Calculated properties

At the HSE06 level, a (0001) film of MgAg3Zn3 (about 9 Å thick (on the ordered crystal's own axes)) shows a work function of 4.48 eV.

According to MS-PBEl, the (100) surface of BaIr2As2 in I4/mmm (4.0 Å film) (remark: doubtful: it includes the strain energy of another functional's geometry) has a surface energy of 0.91 J/m².

At the rSCAN level, Cl substituting for I in CsH2I in Pmmn (1 in 8) (remark: doubtful: it includes the strain energy of another functional's geometry) shows a substitution energy of -0.61 eV.

According to HISS, NpAsS in No. 129 has a net magnetic moment of 1.29 μB per atom.

According to rev-vdW-DF2, SnMoPtSe6 in Cm has a density of states within about 0.4 eV of the Fermi level of 0.483 states/eV per atom.

At the EAM (force field) level, Fe6Pt5Ni in Immm shows a volume of 12.5 Å³ per atom.

According to AM05, KAu in No. 221 has a volume of 29.4 Å³ per atom.

At the PBEsol level, the (001) surface of MgInBr3 in Pnma (22.7 Å film) shows an ionization potential of 5.52 eV.

According to PBEsol, ordered CsNa0.5Li0.5Te0.75Se0.25 in No. 42 has a mean distance from Se to its 4 nearest neighbours of 2.844 Å.

At the PBEsol level, Ba2Bi in No. 139 shows a density of states within about 0.2 eV of the Fermi level of 0.677 states/eV per atom.

At the r2SCAN level, a neutral C vacancy defect (site 3 of 4) in Zr7TaC4N4 in No. 6 (32-atom cell) shows a density of states within about 0.4 eV of the Fermi level of 0.291 states/eV per atom.

At the PBEsol+D3 level, K2Cd2F2Br3Cl in No. 6 shows a calculated band gap of 3.39 eV.

At the r2SCAN level, the (001) KGaSe2 surface in No. 15 (5.4 Å film) shows a surface energy of 0.32 J/m².

At the HSE06 level, Mn substituting for Ti (11-fold site) in Ti in P6/mmm (1 in 36) shows a substitution energy of 1.67 eV.

According to r²SCAN+rVV10, the (10-10) LaScNi2Ga2 surface in No. 164 (11.0 Å film) has a work function of 4.44 eV.

According to r2SCAN, W incorporated on the Zr sublattice in ZrV2O7 in No. 205 (1 in 4) (remark: doubtful) has a substitution energy of 4.59 eV.

At the PBEsol level, Zr4BTe4 in No. 12 shows a formation energy of -0.95 eV per atom.

According to SOGGA11, Zn incorporated on the Al sublattice (site 1 of 5) in ordered AlP0.2Sb0.8 in No. 160 (1 in 20) has a calculated widest gap near the Fermi level of 0.369 eV and a calculated gap between filled and empty levels of 0.000 eV.

According to HSE06, the (010) surface of AuAg5Zn6 in Cmmm (13.1 Å film) (remark: doubtful: the k-mesh, or the interpolation on it, may be too coarse) has a work function of 4.48 eV.

At the rMS-RPBEl level, Ru substituting for Cu in CuBC4N4 in P-43m (1 in 4) shows a net spin moment of the cell of 3 μB and a largest spin moment on one atom of 2.180 μB.

At the r2SCAN level, the (10-10) PtNi5 surface in No. 164 (6.6 Å film) shows a density of states within about 0.2 eV of the Fermi level of 1.004 states/eV per atom, a spin polarisation near the Fermi level of -64.84 % and a largest spin moment on one atom of 1.039 μB.

At the HSE06 level, the (11-20) HfTiN surface in No. 156 (12.4 Å film) (remark: doubtful: it includes the strain energy of another functional's geometry) shows a surface energy of 2.31 J/m².

According to r2SCAN, the (110) Rh2CuAl surface in No. 225 (4.2 Å film) has a surface energy of 2.14 J/m².

According to HSE06, In incorporated on the vanadium sublattice in CaV2O6 in No. 12 (1 in 6) has a calculated gap between filled and empty levels of 1.907 eV, a net spin moment of the cell of 2 μB and a largest spin moment on one atom of 0.870 μB.